* sulfur substituting for aluminum at the Σ5 (310)[001] symmetric tilt grain boundary in θ-CuAl₂, most compressed Al substitutional site, solute coverage 1/0.91 nm⁻²: DFT (r2SCAN) (remark: not checked against measurements; the solute relaxes over 1 Å off that site) E_seg relative to a substitutional site in bulk CuAl₂ (negative if bound) 0.26 eV
* W (space group Im3̄m), diffusion of interstitial S: RPBE + harmonic transition-state theory on rescaled r2SCAN geometries and vibrations (remark: not checked against measurements; the barrier differs much at the rougher settings that chose the path; most of the impurity would be trapped at vacancies, so a measured diffusivity would be lower) base-10 logarithm of the diffusivity D (m²/s) at 100 °C -9.6, base-10 logarithm of the diffusivity D (m²/s) at 400 °C -8.5, base-10 logarithm of the diffusivity D (m²/s) at 800 °C -8.0, diffusion activation energy Q (from the slope of the Arrhenius plot at 400 °C) 0.19 eV, log10 of the diffusion pre-exponential factor D0 (m²/s) at 400 °C -7.1
* silicon (100) surface, 2×1 dimer reconstruction, with one chlorine atom on each dimer atom, reaction HfCl4 → HfCl4 (which only trades Cl with the surface, and is left with no bond to it), 1.18 nm² supercell, gas pressure 10 Pa: transition-state theory on r2SCAN+rVV10 (remark: this method missed its lab check on sticking probabilities) Ea(from adsorbed state, 250 °C) in the Arrhenius rate law 0.84 eV, log10 A (s⁻¹), reaction from the adsorbed state, 250 °C 11.3, log10 k_fwd (k_fwd in s⁻¹, adsorbed reactant) at 250 °C 3.2, log₁₀ of the forward reaction rate per surface site (s⁻¹) at 250 °C, back reaction ignored -6.6
* the aqueous oxidation of the Si-H bond of SiH3-H by H2O2, 3 further explicit waters, etchant at 1 mol/L, one-step oxidation: LC-ωPBE-D3(BJ)/SMD//B3LYP-D4 (remark: this method missed its lab check) Gibbs free energy of the reactant complex relative to the separated reactants at 25 °C 24.6 kJ/mol, ΔG‡ relative to separated reactants (Si-O and H-O forming, Si-H and O-O breaking, 25 °C) 159.8 kJ/mol, ΔG(separated reactants → product complex) at 25 °C -401.7 kJ/mol
* amorphous Ga2O3, Ga atom (bonded to 4 O; 3.40 Å from the defect) at an O vacancy holding one H (charge +1; as H on metal; the missing O was bonded to 3 Ga; nearest metals Ga at 1.9 Å, Ga at 2.2 Å, Ga at 2.3 Å, Ga at 3.3 Å and Ga at 3.7 Å): DFT (r2SCAN) (remark: such values missed their lab check; a learned potential made the glass) ⁷¹Ga NMR quadrupolar coupling parameter C_Q 11.5 MHz, asymmetry ηQ of the quadrupole coupling tensor 0.34
* an adlayer of CO on Sc/Si-terminated ScSi(010) (axes c < a < b), 1.16 nm² cell: harmonic free energies on rev-vdW-DF2 (remark: not checked against measurements; rough, and ignores reactions) equilibrium coverage at 200 °C and 10 Pa CO 3.4 per nm², equilibrium coverage at 300 °C and 10 Pa CO 3.4 per nm², equilibrium coverage at 400 °C and 10 Pa CO 3.4 per nm²
* bare amorphous InGaZnO₄ substrate, C atom (bonded to 3 H and N; one of 6 alike) of intact adsorbed ZrCp(NMe2)3, surface coverage 0.86 nm⁻²: r2SCAN ΔSCF on r2SCAN+rVV10 geometries (remark: not checked against measurements; one small patch, and a learned potential made the glass; at best metastable, as a reacted form is lower) carbon 1s binding energy minus that of carbon bonded to 3 hydrogen atoms and one nitrogen atom in gaseous ZrCp(NMe2)3 0.37 eV, initial-state part of the C 1s shift (relative to C bonded to 3 H and N in gaseous ZrCp(NMe2)3) 1.43 eV, final-state (screening) part of the C 1s shift (relative to C bonded to 3 H and N in gaseous ZrCp(NMe2)3) -1.06 eV
* clean Ru(0001), Mo atom (in Cl2MoO; bonded to O and 2 Cl, and to 2 Ru of the surface) of the adsorbed product of the step MoO2Cl2 → MoOCl2* + O*, surface coverage 0.99 nm⁻²: r2SCAN+rVV10 (remark: the product may have lower forms) r(Mo-O) 1.76 angstrom, minimum Mo–Cl bond length 2.28 angstrom, maximum Mo–Cl bond length 2.39 angstrom, closest Mo–Ru contact distance to the surface 2.35 angstrom, longest Mo–Ru bond length to the surface 2.69 angstrom, vertical distance above the highest heavy atom of the adsorbate-free surface 2.1 angstrom
* θ-Al₂O₃ (space group C2/m), N at the O position, charge +2, spin 1/2, on the O site with 3 Al at a mean 1.83 Å, about C1 symmetry, nucleus: O with 1 N at 1.38 Å and 2 Al at 1.85 to 2.24 Å, 1.38 Å from the atom with the most spin: hybrid DFT (HSE06) ¹⁷O principal hyperfine coupling constant (smallest in magnitude) 12.1 MHz, ¹⁷O principal hyperfine coupling constant (middle by magnitude) 14.4 MHz, largest-magnitude principal value of the ¹⁷O hyperfine tensor -95.3 MHz, A_iso^core(¹⁷O) 28.4 MHz
* reaction Cl₂O(g) + e⁻ → ClO(g) + Cl⁻(g): CCSD(T)//ωB97X-D3(BJ) (remark: not checked against measurements) thermochemical threshold at 0 K -2.10 eV
* C54 TiSi₂ (space group Fddd), S at the Si position: RPBE (remark: not checked against measurements) defect relaxation volume -0.7 Å3, strain derivative of the formation energy under tensile biaxial strain in the (001) plane 2 meV/%, dE_f/dε (uniaxial stress ∥ [100], tensile ε > 0) 3 meV/%
* Si(SiCl₃)Cl₂⁺ + H + 2e⁻ channel in electron ionization of gaseous Si₂HCl₅, parent molecule: pentachlorodisilane: CCSD(T)//ωB97X-D3(BJ) (remark: not checked against measurements) thermochemical threshold at 0 K 11.31 eV
* the reaction Al(CH3)I* → Al(CH3)* + I* on Al-terminated Al3Ta(110): harmonic transition-state theory on r2SCAN+rVV10//rev-vdW-DF2 (remark: the same calculation in rev-vdW-DF2 missed its lab check on barriers; the saddle has no imaginary mode on a rigid slab) log10 of the rate constant of the forward reaction in s⁻¹ at 200 °C 9.4, log10 of the rate constant of the forward reaction in s⁻¹ at 300 °C 9.9, log10 of the rate constant of the forward reaction in s⁻¹ at 400 °C 10.3, base-10 logarithm of the per-site reverse rate constant in s⁻¹ at 300 °C and unit coverages 12.6
* clean CoSi₂(111) whose top three atomic planes are Si, Co and Si, in that order, reaction BuSH → C4H8* + HS* + H* (in which further bonds part too; BuSH = butanethiol), slab cell with a surface area of 1.10 nm²: r2SCAN+rVV10 (remark: this method missed its lab check on barriers; a structure isn't fully relaxed) reaction barrier from the adsorbed state 1.09 eV, transition-state energy relative to the separated reactants -0.20 eV
* hydroxylated monoclinic ZrO2(-111), with 4.5 bridging OH per nm², reaction [C6H6N]* + Ru(tmm)(CO)3 → [C6H6N]Ru(tmm)(CO)2* + CO (Ru(tmm)(CO)3 = tricarbonyl(trimethylenemethane)ruthenium) at a full inhibitor layer of aniline (bound by aniline + OH* → C6H6N* + H2O; 2.3 per nm²), 1.33 nm² cell: r2SCAN+rVV10 (remark: not checked against measurements; the separated products may be too high) reaction energy from the separated reactants to the separated products 0.90 eV
* abstraction ReF₆(g) + SiH₃(g) → ReF₅(g) + SiH₃F(g): ωB97X-D3(BJ) Hirshfeld charge of Re in the first product 0.89 e, r(Si–F) for the bond formed in the second product 1.61 angstrom, Mayer's bond order for the new silicon-fluorine bond in the second-listed product 1.06, Hirshfeld charge at the Si center of the second product 0.43 e